Calculated properties

Ag at the Σ9 (221)[1-10] symmetric tilt grain boundary in fcc Rh, substituting for Rh, 1.15 solute atoms per nm²; PBEsol + Landauer transport (remark: the same calculation in r2SCAN missed its lab check on pure metals' clean boundaries; may not be converged); excess specific resistance relative to the clean boundary 0.023 fΩ m²; AR 0.431 fΩ m²; average electron reflection coefficient 49.1 %; Landauer conductance divided by cross-sectional area 1.141 ×10¹⁵ S/m²
Mn-for-Sc substitution at the Σ11 (113)[1-10] STGB of L1₂-ordered Al3Sc, solute coverage of 0.9 nm⁻²; PBEsol + Landauer transport (remark: the same calculation in r2SCAN missed its lab check on pure metals' clean boundaries; what a magnetic solute adds depends strongly on the functional; may not be converged); excess specific resistance relative to the clean boundary 0 fΩ m²; AR 1.72 fΩ m²; average electron reflection coefficient 49.7 %; Landauer conductance divided by cross-sectional area 0.2892 ×10¹⁵ S/m²
Co at the Σ19 (331) symmetric tilt grain boundary about [1-10] in fcc Cu, substitutional solute on the Cu site, 0.9 atoms nm⁻²; PBEsol + Landauer transport (remark: the same calculation in r2SCAN missed its lab check on pure metals' clean boundaries; the solute hardly binds there; the solute's site lies off the boundary plane; what a magnetic solute adds depends strongly on the functional; may not be converged); excess specific resistance relative to the clean boundary 0.078 fΩ m²; AR 0.330 fΩ m²; average electron reflection coefficient 27.6 %; Landauer conductance divided by cross-sectional area 0.8378 ×10¹⁵ S/m²
Sn at the grain boundary of a Σ7 (321)[-111] symmetric tilt bicrystal of bcc Mo, substitutional solute on the Mo site, 2.69 atoms nm⁻²; r2SCAN + Landauer transport (remark: this method missed its lab check on pure metals' clean boundaries; may not be converged); excess specific resistance relative to the clean boundary 0.173 fΩ m²; AR 0.940 fΩ m²; average electron reflection coefficient 52.8 %; Landauer conductance divided by cross-sectional area 0.5620 ×10¹⁵ S/m²
Mg at the Σ3(111)[1-10] coherent twin boundary in fcc Ir, substitutional solute on the Ir site, 1.3 atoms nm⁻²; PBEsol + SOC + Landauer transport (remark: the same calculation in r2SCAN missed its lab check on pure metals' clean boundaries; may not be converged); excess specific resistance relative to the clean boundary 0.11 fΩ m²; AR 0.248 fΩ m²; average electron reflection coefficient 31.0 %; Landauer conductance divided by cross-sectional area 1.252 ×10¹⁵ S/m²
Mg substituting for Ti at the (131) twin boundary in C54 TiSi2, 2.74 solute atoms per nm², with a the shortest axis and c the longest; LAK + Landauer transport (remark: the same calculation in r2SCAN missed its lab check on pure metals' clean boundaries; may not be converged); excess specific resistance relative to the clean boundary 0.13 fΩ m²; AR 2.04 fΩ m²; average electron reflection coefficient 56.2 %; Landauer conductance divided by cross-sectional area 0.2753 ×10¹⁵ S/m²
Ti at the Σ19 (331)[1-10] symmetric tilt grain boundary in fcc Al, substituting for Al, 5.75 solute atoms per nm²; LAK + Landauer transport (remark: the same calculation in r2SCAN missed its lab check on pure metals' clean boundaries; may not be converged); excess specific resistance relative to the clean boundary 0.703 fΩ m²; AR 1.09 fΩ m²; average electron reflection coefficient 59.3 %; Landauer conductance divided by cross-sectional area 0.5466 ×10¹⁵ S/m²
Ag at a (11-21)[1-100] STGB in hcp Ru, substitutional solute on the Ru site, 4.77 atoms nm⁻²; r2SCAN + Landauer transport (remark: this method missed its lab check on pure metals' clean boundaries; may not be converged); excess specific resistance relative to the clean boundary 0.307 fΩ m²; AR 0.703 fΩ m²; average electron reflection coefficient 52.5 %; Landauer conductance divided by cross-sectional area 0.7469 ×10¹⁵ S/m²
Mg at the Σ5 (310)[001] symmetric tilt grain boundary in bcc W, substitutional solute on the W site, 1.26 atoms nm⁻²; PBEsol + SOC + Landauer transport (remark: the same calculation in r2SCAN missed its lab check on pure metals' clean boundaries; may not be converged); excess specific resistance relative to the clean boundary 0.25 fΩ m²; AR 1.49 fΩ m²; average electron reflection coefficient 54.6 %; Landauer conductance divided by cross-sectional area 0.3658 ×10¹⁵ S/m²
Mg substituting for Al at the Σ5 (310)[001] symmetric tilt grain boundary in θ-CuAl2, solute coverage of 2.2 nm⁻²; r2SCAN + Landauer transport (remark: this method missed its lab check on pure metals' clean boundaries; may include another fault beside the boundary; may not be converged); excess specific resistance relative to the clean boundary 0.091 fΩ m²; AR 0.593 fΩ m²; average electron reflection coefficient 35.4 %; Landauer conductance divided by cross-sectional area 0.5969 ×10¹⁵ S/m²
substitutional Cu on the Si sublattice at the Σ9 (221)[1-10] symmetric tilt boundary in fluorite CoSi2, solute coverage of 2.36 nm⁻²; PBEsol + Landauer transport (remark: the same calculation in r2SCAN missed its lab check on pure metals' clean boundaries; may not be converged); excess specific resistance relative to the clean boundary -0.21 fΩ m²; AR 1.69 fΩ m²; average electron reflection coefficient 58.1 %; Landauer conductance divided by cross-sectional area 0.3440 ×10¹⁵ S/m²
symmetric Σ5 [001] tilt grain boundary on the (210) plane of CsCl-type NiAl containing Cu in place of Al, solute coverage of 2.73 nm⁻²; r2SCAN + Landauer transport (remark: this method missed its lab check on pure metals' clean boundaries; may not be converged); excess specific resistance relative to the clean boundary 0.1 fΩ m²; AR 0.917 fΩ m²; average electron reflection coefficient 48.3 %; Landauer conductance divided by cross-sectional area 0.5264 ×10¹⁵ S/m²